Simulation summary

compound; system; theory; remark; coverage-induced shift of the transition-state energy from its clean-surface value, both relative to the gas phase [eV]
reaction chd* → cyclo[CH₂CHCHCHCHCH]* + H* on Mo(110) precovered with 10.7 CO per nm²; 1.12 nm² cell, chd: 1,3-cyclohexadiene; r²SCAN+rVV10//rev-vdW-DF2; "the same calculation in rev-vdW-DF2 missed its lab check on clean surfaces' barriers; it binds differently on the clean surface; the top lies below the separated reactants or products"; 2.14
reaction Ru(C6H6)(tmm)* → Ru(C6H6)* + tmm* on Ru(0001) precovered with 7.5 NH per nm²; 1.59 nm² cell, tmm: trimethylenemethane; r²SCAN+rVV10//rev-vdW-DF2; "the same calculation in rev-vdW-DF2 missed its lab check on clean surfaces' barriers; the layer has a lower arrangement that the search missed; the barrier may be too high, as the path starts above the reactants' lowest state; the clean surface's value is doubtful; it binds differently on the clean surface"; 1.11